Ca6 Ga1 Zn1 (space group I4/mmm), (100) slab, 13.1 Å film
functional: r²SCAN
mean distance to the closest neighbouring atom: 3.283 Å
film thickness measured between the outermost atomic centers: 10.72 Å
minimum interatomic distance: 3.080 Å

C4 N1 Zr5 (space group Immm), (010) slab, 9.3 Å film
functional: r²SCAN
mean distance to the closest neighbouring atom: 2.270 Å
film thickness measured between the outermost atomic centers: 7.024 Å
minimum interatomic distance: 2.194 Å

FrAt (francium astatide) (space group Pm-3m), (110) slab, 13.2 Å film
functional: HSE
mean distance to the closest neighbouring atom: 4.106 Å
film thickness measured between the outermost atomic centers: 10.17 Å
minimum interatomic distance: 4.084 Å

Rh5 Si1 Zn4 (space group P4/mmm), (110) slab, 8.3 Å film
functional: r²SCAN
mean distance to the closest neighbouring atom: 2.513 Å
film thickness measured between the outermost atomic centers: 6.433 Å
minimum interatomic distance: 2.394 Å

Sc4NiCu3 (space group P4/mmm), (110) surface, 11.2 Å film
functional: r²SCAN
mean distance to the closest neighbouring atom: 2.665 Å
film thickness measured between the outermost atomic centers: 9.206 Å
minimum interatomic distance: 2.516 Å

Al1 Pd2 (space group Pnma), (001) slab, 11.7 Å film
functional: r²SCAN
mean distance to the closest neighbouring atom: 2.506 Å
film thickness measured between the outermost atomic centers: 10.39 Å
minimum interatomic distance: 2.432 Å

Fe1 Nb1 S5 (space group P2_1/m), sheet, 2 layers
functional: rVV10
mean distance to the closest neighbouring atom: 2.266 Å
thickness between the outermost atoms: 15.45 Å
average layer spacing d_avg: 8.038 Å

Si1 Ta1 Zr1 (space group P4/nmm), (100) slab, 7.6 Å film
functional: r²SCAN
mean distance to the closest neighbouring atom: 2.699 Å
film thickness measured between the outermost atomic centers: 5.779 Å
minimum interatomic distance: 2.670 Å

CoSb2-type iridium dinitride, (001) slab, 6.9 Å film
functional: r²SCAN
mean distance to the closest neighbouring atom: 1.525 Å
film thickness measured between the outermost atomic centers: 5.527 Å
minimum interatomic distance: 1.252 Å

Hf1 Ir1 Nb2 O8 (space group Cmmm), (100) slab, 10.2 Å film
functional: r²SCAN
mean distance to the closest neighbouring atom: 1.964 Å
film thickness measured between the outermost atomic centers: 9.461 Å
minimum interatomic distance: 1.865 Å

Co2 Ni1 Si2 Ti1 (space group Pmn2_1), (100) slab, 5.4 Å film
functional: r²SCAN
mean distance to the closest neighbouring atom: 2.266 Å
film thickness measured between the outermost atomic centers: 3.961 Å
minimum interatomic distance: 2.192 Å

ZrPtZn2 (space group F-43m), (110) surface, 6.7 Å film
functional: r²SCAN
mean distance to the closest neighbouring atom: 2.639 Å
film thickness measured between the outermost atomic centers: 5.502 Å
minimum interatomic distance: 2.620 Å